Simulation summary

Within hybrid DFT (HSE06), a (10-10) slab of rhombohedral Au3Cu intermetallic (R-3m, No. 166) (8.2 Å thick film) is found to have a D(E) averaged from about 0.2 eV below to about 0.2 eV above EF of 0.256 states/eV per atom.
A (110) slab of Heusler ZrPd2In (9.2 Å thick film) was studied in DFT (r2SCAN), where its D(E) averaged from about 0.2 eV below to about 0.2 eV above EF equals 0.654 states/eV per atom.
A (110) film of MgZrNi2 (about 9 Å thick) was studied in vdW-DF-cx, where its D(E) averaged from about 0.2 eV below to about 0.2 eV above EF equals 0.702 states/eV per atom.
Within DFT (LDA), a (100) slab of orthorhombic MoCoNi2Si5 (molybdenum cobalt nickel silicide) (Imm2, No. 44) (5.7 Å thick film) is found to have a D(E) averaged from about 0.2 eV below to about 0.2 eV above EF of 0.477 states/eV per atom.